Computed values

[GGA-PBE] TiSiO4 (space group Cmmm), (100) surface, 9.4 Å film: E_vac − E_VBM = 7.4 eV
[HSE06@PBE] BiSb3Se3Te3 (space group Cm, #8), free-standing 2D crystal, 2L (remark: doubtful): E_vac − E_VBM = 5.4 eV
[GGA-PBE] (010) Sn3Te2 surface (space group P2_1/m, #11), d_slab = 6.0 Å: E_vac − E_VBM = 4.3 eV
[rev-vdW-DF2] PbSnSSe (space group R3m), (11-20) surface, 8.4 Å film: E_vac − E_VBM = 4.6 eV
[GGA-PBEsol] (100) ordered Mg0.2Hg0.8Te surface (space group I-4m2, #119), d_slab = 6.9 Å: E_vac − E_VBM = 4.9 eV
[HSE03] Ga4SeS3 (space group Cm), sheet, 2 layers (remark: doubtful): E_vac − E_VBM = 6.3 eV
[rev-vdW-DF2] (010) gamma-YPS surface, d_slab = 10.8 Å: E_vac − E_VBM = 6.7 eV
[PBE+D3(BJ)] (11-20) ordered KCl0.5Br0.5 surface (space group R-3m, #166), d_slab = 6.8 Å: E_vac − E_VBM = 5.5 eV
[GGA-PBE] Cs2AgGaCl6 (space group P-3m1), (11-20) surface, 7.4 Å film: E_vac − E_VBM = 5.6 eV
[PW91] Ga6SSe3Te2, free-standing 2D crystal (remark: doubtful): E_vac − E_VBM = 5.7 eV
[r²SCAN] (100) HInO2 surface (space group Pmn2_1, #31), d_slab = 10.0 Å: E_vac − E_VBM = 6.7 eV
[GGA-PBE] (11-20) AlCdInO4 surface (space group R3m, #160), d_slab = 5.0 Å: E_vac − E_VBM = 5.6 eV